Sr2La4As3O2 in I4/mmm, tetragonal
functional: r²SCAN+rVV10
Drude plasma energy ħΩ_p: 2.51 eV
√⟨v_F²⟩: 5.31 ×10⁵ m/s
ρ·λ: 45.6 ×10⁻¹⁶ Ω m²
min. plasma freq.: 0.24 eV
max. plasma freq.: 3.07 eV
ρλ product along the best axis: 30.5 ×10⁻¹⁶ Ω m²

NbP in P-6m2, hexagonal
functional: r2SCAN meta-GGA
spectral reflectance R(λ) at 450 nm: 45 %
spectral reflectance R(λ) at 550 nm: 49 %
spectral reflectance R(λ) at 633 nm: 51 %
spectral reflectance R(λ) at 650 nm: 52 %

Ta4NbB6 in Cmmm, orthorhombic
functional: r2SCAN meta-GGA
11 component of the elastic stiffness tensor in Voigt notation: 590 GPa
12 component of the elastic stiffness tensor in Voigt notation: 137 GPa
13 component of the elastic stiffness tensor in Voigt notation: 189 GPa
22 component of the elastic stiffness tensor in Voigt notation: 610 GPa
23 component of the elastic stiffness tensor in Voigt notation: 170 GPa
33 component of the elastic stiffness tensor in Voigt notation: 519 GPa

CaZrN2 in R-3m, rhombohedral
functional: GW (G0W0 from r²SCAN)
calculated energy band gap: 1.49 eV